[PET-OMAD-S (machine-learned potential)] Ti3VC3N (Cm): volume = 9.4 Å³/atom
[DFT (PBEsol)] Co2AlGe2 (P-3m1): volume = 13.3 Å³/atom
[r2SCAN meta-GGA] Sr2HfBiO6 (P2_1/c): volume = 14.6 Å³/atom
[DFT (PBEsol)] SrIrCoO6 (P312): volume = 12.8 Å³/atom
[r2SCAN meta-GGA] Sc5As4S (I4/m): volume = 20.0 Å³/atom
[r2SCAN-L] SrIrRhO6 (P312): volume = 14.0 Å³/atom
[r2SCAN+D3(BJ)] ZrSn2Se6 (P-31m): volume = 26.6 Å³/atom
[PET-OMat-S (machine-learned potential)] SrCaCuN (Cmcm): volume = 21.7 Å³/atom